Simulation summary

amorphous InGaZnO4 quenched at 3 K/ps, O atom (neighbours Ga at 1.81 Å (which has 4 O), Ga at 1.89 Å (4 O), In at 2.15 Å (6 O)), melt-quench model no. 5, without defects, 1 eV smearing, energy calibration from the experimental ZnO peak position by r2SCAN with half a core hole (remark: not checked against measurements; a learned potential made the glass) → peak cross-section of the O K-edge absorption (1st of 3 peaks) 1.00 Mb, peak cross-section of the O K-edge absorption (2nd of 3 peaks) 1.17 Mb, peak cross-section of the O K-edge absorption (3rd of 3 peaks) 0.76 Mb
amorphous gallium zinc oxide with an atomic Ga:Zn ratio of 1:2, O atom (neighbours Ga at 1.87 Å (which has 4 O), Zn at 1.93 Å (4 O), Zn at 2.00 Å (5 O), Zn at 2.01 Å (4 O)), melt-quench model no. 2, without defects, 1 eV smearing, energy calibration from the experimental ZnO peak position by r2SCAN with half a core hole (remark: not checked against measurements; a learned potential made the glass) → peak cross-section of the O K-edge absorption (1st of 3 peaks) 0.92 Mb, peak cross-section of the O K-edge absorption (2nd of 3 peaks) 1.19 Mb, peak cross-section of the O K-edge absorption (3rd of 3 peaks) 0.39 Mb
amorphous indium gallium oxide with an atomic In:Ga ratio of 2:1, O atom (neighbours Ga at 1.92 Å (which has 5 O), Ga at 1.94 Å (4 O), In at 2.06 Å (5 O)), melt-quench model no. 5, without defects, 1 eV smearing, energy calibration from the experimental ZnO peak position by r2SCAN with half a core hole (remark: not checked against measurements; a learned potential made the glass) → peak cross-section of the O K-edge absorption (1st of 2 peaks) 1.13 Mb, peak cross-section of the O K-edge absorption (2nd of 2 peaks) 1.03 Mb
glassy Ga2O3, O atom (neighbours Ga at 1.84 Å (which has 4 O), Ga at 1.89 Å (4 O), Ga at 1.93 Å (4 O)), melt-quench model no. 7, without defects, 1 eV smearing, energy calibration from the experimental ZnO peak position by r2SCAN with a full core hole (remark: not checked against measurements; a learned potential made the glass) → peak cross-section of the O K-edge absorption (1st of 2 peaks) 1.07 Mb, peak cross-section of the O K-edge absorption (2nd of 2 peaks) 1.08 Mb
amorphous gallium zinc oxide with an atomic Ga:Zn ratio of 1:5, O atom (neighbours Zn at 1.93 Å (which has 4 O), Zn at 1.96 Å (4 O), Zn at 1.99 Å (5 O), Zn at 2.10 Å (5 O)), melt-quench model no. 3, without defects, 1 eV smearing, energy calibration from the experimental ZnO peak position by r2SCAN with a full core hole (remark: not checked against measurements; a learned potential made the glass) → peak cross-section of the O K-edge absorption (1st of 3 peaks) 1.01 Mb, peak cross-section of the O K-edge absorption (2nd of 3 peaks) 0.90 Mb, peak cross-section of the O K-edge absorption (3rd of 3 peaks) 0.46 Mb
amorphous gallium zinc oxide with an atomic Ga:Zn ratio of 5:1, O atom (neighbours Ga at 1.84 Å (which has 4 O), Zn at 2.04 Å (3 O), Zn at 2.06 Å (4 O), Zn at 2.10 Å (5 O); 2.65 Å from the defect) at an O vacancy (charge 0; the missing O was bonded to 1 Ga and 2 Zn; nearest metals Ga at 1.5 Å, Zn at 1.6 Å, Zn at 2.5 Å, Ga at 3.2 Å and Ga at 3.5 Å), 1 eV smearing, energy calibration from the experimental ZnO peak position by r2SCAN with a full core hole (remark: not checked against measurements; a learned potential made the glass) → peak cross-section of the O K-edge absorption (1st of 5 peaks) 1.05 Mb, peak cross-section of the O K-edge absorption (2nd of 5 peaks) 1.04 Mb, peak cross-section of the O K-edge absorption (3rd of 5 peaks) 0.76 Mb, peak cross-section of the O K-edge absorption (4th of 5 peaks) 0.64 Mb, peak cross-section of the O K-edge absorption (5th of 5 peaks) 0.36 Mb
amorphous gallium zinc oxide with an atomic Ga:Zn ratio of 1:1, O atom (neighbours Ga at 1.84 Å (which has 4 O), Zn at 1.89 Å (4 O), Zn at 2.07 Å (4 O)), melt-quench model no. 7, without defects, 1 eV smearing, energy calibration from the experimental ZnO peak position by r2SCAN with a full core hole (remark: not checked against measurements; a learned potential made the glass) → peak cross-section of the O K-edge absorption (1st of 4 peaks) 1.02 Mb, peak cross-section of the O K-edge absorption (2nd of 4 peaks) 1.05 Mb, peak cross-section of the O K-edge absorption (3rd of 4 peaks) 0.78 Mb, peak cross-section of the O K-edge absorption (4th of 4 peaks) 0.38 Mb
amorphous indium zinc oxide with an atomic In:Zn ratio of 1:2, O atom (neighbours Zn at 1.92 Å (which has 4 O), Zn at 1.93 Å (4 O), In at 2.25 Å (5 O), In at 2.58 Å (6 O)), melt-quench model no. 4, without defects, 1 eV smearing, energy calibration from the experimental ZnO peak position by LAK with a full core hole on r2SCAN geometries (remark: not checked against measurements; a learned potential made the glass) → peak cross-section of the O K-edge absorption (1st of 3 peaks) 0.83 Mb, peak cross-section of the O K-edge absorption (2nd of 3 peaks) 0.50 Mb, peak cross-section of the O K-edge absorption (3rd of 3 peaks) 0.48 Mb
amorphous indium zinc oxide with an atomic In:Zn ratio of 5:1, O atom (neighbours In at 2.10 Å (which has 5 O), In at 2.17 Å (6 O), In at 2.24 Å (6 O), In at 2.26 Å (6 O)), melt-quench model no. 4, without defects, 1 eV smearing, energy calibration from the experimental ZnO peak position by r2SCAN with half a core hole (remark: not checked against measurements; a learned potential made the glass) → peak cross-section of the O K-edge absorption (1st of 3 peaks) 1.20 Mb, peak cross-section of the O K-edge absorption (2nd of 3 peaks) 1.09 Mb, peak cross-section of the O K-edge absorption (3rd of 3 peaks) 0.66 Mb
amorphous In-Zn oxide (In:Zn = 2:1), O atom (neighbours Zn at 1.90 Å (which has 5 O), In at 2.09 Å (5 O), In at 2.13 Å (6 O), In at 2.25 Å (6 O)), defect-free, quenched sample 6, 1 eV broadening, energy scale calibrated to ZnO's measured peak by r2SCAN with a full core hole (remark: not checked against measurements; a learned potential made the glass) → peak cross-section of the O K-edge absorption (1st of 2 peaks) 0.91 Mb, peak cross-section of the O K-edge absorption (2nd of 2 peaks) 0.96 Mb
amorphous In-Ga-Zn oxide (In:Ga:Zn = 1:4:1), O atom (neighbours Ga at 1.83 Å (which has 4 O), Ga at 1.92 Å (4 O), Ga at 2.15 Å (5 O)), defect-free, quenched sample 2, 1 eV broadening, energy scale calibrated to ZnO's measured peak by r2SCAN with a full core hole (remark: not checked against measurements; a learned potential made the glass) → peak cross-section of the O K-edge absorption (1st of 4 peaks) 1.08 Mb, peak cross-section of the O K-edge absorption (2nd of 4 peaks) 1.07 Mb, peak cross-section of the O K-edge absorption (3rd of 4 peaks) 0.64 Mb, peak cross-section of the O K-edge absorption (4th of 4 peaks) 0.35 Mb
amorphous 1:3:2 indium-gallium-zinc oxide, mean spectrum of 8 random O atoms, melt-quench model no. 8, without defects, 1 eV smearing, energy calibration from the experimental ZnO peak position by r2SCAN with a full core hole (remark: not checked against measurements; a learned potential made the glass) → peak cross-section of the O K-edge absorption (1st of 3 peaks) 1.06 Mb, peak cross-section of the O K-edge absorption (2nd of 3 peaks) 0.93 Mb, peak cross-section of the O K-edge absorption (3rd of 3 peaks) 0.37 Mb
amorphous gallium zinc oxide with an atomic Ga:Zn ratio of 2:1, O atom (of a hydroxyl; neighbours Ga at 1.88 Å (which has 5 O), Zn at 1.90 Å (4 O); H at 0.989 Å; 0.99 Å from the defect) at interstitial H (charge +1; as a hydroxyl; nearest metals Ga at 2.4 Å, Zn at 2.5 Å, Zn at 2.6 Å, Ga at 2.7 Å and Ga at 3.0 Å), 1 eV smearing, energy calibration from the experimental ZnO peak position by r2SCAN with a full core hole (remark: not checked against measurements; a learned potential made the glass; includes a lasting rearrangement of the glass) → peak cross-section of the O K-edge absorption (1st of 2 peaks) 1.28 Mb, peak cross-section of the O K-edge absorption (2nd of 2 peaks) 0.82 Mb